CuTe(001) (Pmmn) on a TaTe2(20-1) (C2/m) substrate by r2SCAN+rVV10 => work of separation W_sep 0.324 J/m², minimum distance across the interface d_min 3.80 Å, contact potential difference V_CPD -0.247 eV
MgCl2(0001) (P-3m1)/CuGaS2(110) (I-42d) heterojunction, coincidence cell 2 by r2SCAN+rVV10 with HSE06 band edges => VBM of MgCl2 relative to CuGaS2 -2.96 eV, CBM of MgCl2 relative to CuGaS2 1.86 eV
Fm-3m CaF2(110) on F-43m GaAs(100), fit 4 by r2SCAN+rVV10 with HSE06 band edges => VBM of CaF2 relative to GaAs -6.01 eV, CBM of CaF2 relative to GaAs 2.17 eV
Pt(100) (Fm-3m) on a BN(110) (F-43m) substrate by r2SCAN+rVV10 (remark: this method failed a lab check: work of separation) => work of separation W_sep 1.99 J/m²
YN(100) (Fm-3m)/CsPbF3(100) (Pm-3m) heterojunction by r2SCAN+rVV10 with HSE06 band edges => VBM of YN relative to CsPbF3 0.700 eV, CBM of YN relative to CsPbF3 -0.997 eV
Zr3P(122) surface in #62 by GGA-PBEsol => work function Φ 3.60 eV
CoSi2(110) (Fm-3m) on a ZnS(110) (F-43m) substrate by r2SCAN+rVV10 (remark: this method failed a lab check: work of separation) => work of separation W_sep 1.53 J/m²
Ag(111) (Fm-3m) on a ZnS(110) (F-43m) substrate, coincidence cell 3 by r2SCAN+rVV10 (remark: this method failed a lab check: work of separation) => work of separation W_sep 0.790 J/m²